crystal	system	method	remark	c-axis longitudinal acoustic velocity with piezoelectric stiffening [km s⁻¹]
wurtzite ZnS with Mg on 16.7% of the cation sites	stress-free, one quasi-random Zn40Mg8S48 cell	r²SCAN+rVV10	not checked against measurements	6.12
wurtzite Zn0.67Mg0.33O with Si on 4.17% of the cation sites and compensating vacancies on 4.17% of the cation sites	stress-free, one quasi-random Zn28Mg16Si2O48 cell	HSE06	not checked against measurements	6.49
Zn/Sn co-substituted wurtzite GaN with cation-site fractions of 25% Zn and 25% Sn	stress-free, Ga24Zn12Sn12N48 SQS supercell, one configuration	HSE06	not checked against measurements	7.18
wurtzite ZnS doped with 33.3% Mg on the cation sites	stress-free, Zn32Mg16S48 SQS supercell, one configuration	PBEsol	not checked against measurements	5.97